First-principles data

HSE06 on r2SCAN geometries gives 1.4×10²¹ cm⁻³ Zn-doped GaAlAs2 (P-4m2 host, Ga-site dopant fraction 12.5%) (ordered alloy phase, periodic dopants in the neutral charge state, undoped r2SCAN lattice vectors, spin-orbit effects omitted) (remark: not checked against measurements) a root-mean-square matrix element for hole scattering by dopants, multiplied by the cell volume, at wavevector transfer 0.78 Å⁻¹ and 0.23 eV from the band edge of 61 eV Å³.
r2SCAN+rVV10 gives O diffusion along the coherent interface of Cu(111) with two sheets of h-BN (matched at 1:1 surface cells, rotated by 0°, BN strained by 0.7% and 0.7%) (remark: the same calculation in r2SCAN missed its lab check; an idealized interface) a relative energy of substitutional O, referenced to the most stable O state there of 1.17 eV and an energy of O in the interstitial position above its ground-state configuration there of 0.00 eV.
DFT-HSE06 gives C on O's site with added H near the interface of amorphous SiO2 on β-Ga2O3(-201) (depth 3.2 Å in β-Ga2O3 (from interface 1)) (remark: one site in one model; a metastable level; includes a wider rearrangement of the stack; this method missed its lab check) a (+4/+3) defect level above EV of β-Ga2O3 of 1.26 eV and a (+3/+2) defect level above EV of β-Ga2O3 of 3.64 eV.
HSE06//r2SCAN+rVV10 gives the reaction HCl(g) → HCl(surface, split or whole) on amorphous Si2N2O functionalized with 1.7 NH2, 3.4 OH and 3.4 NH nm⁻², plus 6.8 adsorbed HCl nm⁻² (periodic surface cell, 1.18 nm² in area) (remark: not checked against measurements; a rebuilt layer, which a real surface needn't reach; its edge-sharing tetrahedra may be unusually reactive; one patch of a glass that a learned potential made; the starting surface has a lower form) an integral reaction energy at this coverage, averaged from zero coverage of -0.89 eV and a mean energy of reaction for raising the coverage from 5.1 per nm² to this value of -0.52 eV.
DFT-r2SCAN predicts that TiO2 [P42/mnm] (rutile-type structure, in tension along [110], other stresses relaxed) (remark: on a k-mesh that may miss the band edges; past the first instability in r2SCAN) has a calculated band-gap energy at 1% tensile elongation of 2.22 eV, a calculated band-gap energy at 2.5% tensile elongation of 2.22 eV, a calculated band-gap energy at 5% tensile elongation of 2.23 eV, a calculated band-gap energy at 7.5% tensile elongation of 2.26 eV, a calculated band-gap energy at 10% tensile elongation of 2.25 eV and a calculated band-gap energy at 12.5% tensile elongation of 2.22 eV.
HSE06-D3(BJ) on r2SCAN+rVV10 geometries gives one HF molecule on free-standing graphene with a six-atom hole (one ring) (remark: r2SCAN+rVV10 missed its lab check on the few such cases measured; the molecule can also react with the sheet) an adsorption energy at the physisorption minimum (negative for binding) of -0.192 eV.
TASK on r2SCAN+rVV10 geometries gives the TiN/Al0.67Sc0.33N/TiN stack in short circuit ((0001)-oriented wurtzite film, Ti-terminated (111) electrodes) (8 cation planes thick, ordered alloy with zigzag chains of the rarer cation, rock-salt TiN strained to fit the film, abrupt single-domain model, with Hf in place of all the outermost cations at its top interface, polarized toward the top interface) (remark: not checked against measurements; the electrode is strained by up to 5.6%) a top-contact Schottky barrier for electrons minus that of the stoichiometric contact of -0.91 eV.
r2SCAN ΔSCF on r2SCAN+rVV10 geometries predicts that a C atom (in C2H5Zn; bonded to 2 H, C and Zn) of reacted ZnEt2 (split into C2H5Zn (on Cu and O) and C2H5O (with O from the slab, with no bond to the surface)) on clean (111) surface of Cu2O (surface concentration Γ = 0.81 nm⁻²) (remark: not checked against measurements; another termination may be more stable; the surface is metastable, as it has a lower form; includes a rearrangement of the slab; other products may be lower) has a C 1s binding energy shift referenced to C bonded to 2 H, C and Zn in gaseous diethylzinc of -0.21 eV, a C 1s CLS initial-state part vs C with 2 H, C and Zn neighbours in gaseous DEZn of 1.38 eV and a final-state (screening) part of the C 1s shift (relative to C bonded to 2 H, C and Zn in gaseous ZnEt2) of -1.59 eV.
DFT-r2SCAN gives N on O's site near the interface of amorphous Al2O3 on amorphous InGaZnO4 (0.6 Å into the amorphous InGaZnO4 from interface 2, at a site bonded to 1 Al + 1 Ga + 1 In) (remark: one site in one model; one charge is only metastable; the glass itself may hold the carrier; includes a wider rearrangement of the stack; not converged with the cell's size; an unsure charge correction; its depth differs with its charge; the same calculation in HSE06 missed its lab check) a defect level (+4/+3) above EV of a-InGaZnO4 of 1.67 eV.
r2SCAN with spin–orbit coupling + Boltzmann transport with a constant mean free path predicts that Li2Sn5 [No. 127] (crystal structure from r2SCAN) (remark: the same calculation in r2SCAN missed its lab check; a component's sign depends on the scattering that is assumed) has a low-field Hall coefficient R0 for H ∥ a at T = 295 K of 0.482 ×10⁻¹⁰ m³/C, a 295 K low-field ordinary Hall coefficient (B along c, electrons negative, holes positive) of 0.177 ×10⁻¹⁰ m³/C and an orientation-averaged normal Hall coefficient at 295 K (low field, negative for n-type conduction) of 0.381 ×10⁻¹⁰ m³/C.
ωB97M-V//ωB97X-D3(BJ) predicts that the gas-phase dissociation TeMePh⁻ (in loosely held pieces) → TePh⁻ + CH3 (remark: not checked against measurements; the ion is at best metastable) has a fragmentation energy at 0 K of 0.08 eV.
r2SCAN+rVV10 with HSE06 band edges gives a chlorine interstitial defect in antimonselite (Sb2Se3) (dopant-favourable growth limit, μ_Cl − μ_Cl(elemental) = -1.25 eV) (remark: a lower state may be missing; not converged with the cell's size; not checked against measurements) an E_form at the VBM (q = +2) of 0.41 eV, an E_form at the VBM (q = -1) of 1.83 eV and a defect formation energy at mid-gap of 1.13 eV.